Simulation summary

hexagonal YCuGa (P6₃/mmc) was studied in r²SCAN, where its volume equals 19.1 Å^3/atom.

Within r2SCAN+rVV10, rhombohedral La₇PCl₁₂ (R3̄) is found to have a volume of 31.3 Å^3/atom.